Formula	Case	Functional	Remark	log10 of the forward rate constant in s⁻¹ at 200 °C, per site at unit coverages	log10 of the forward rate constant in s⁻¹ at 300 °C, per site at unit coverages	log10 of the forward rate constant in s⁻¹ at 400 °C, per site at unit coverages	log10 of the backward rate constant in site⁻¹ s⁻¹ at 300 °C and unit coverages
reaction Ru(PhEt)(chd)* + O* → Ru(chd)* + cyclo[C(CH2CH3)(O)CHCHCHCHCH]* on Ru(0001)	PhEt: ethylbenzene, chd: 1,3-cyclohexadiene	harmonic transition-state theory on RPBE//rev-vdW-DF2	the path may rise further; only an estimate, as no saddle converged	-8.5	-4.6	-1.9	-11.9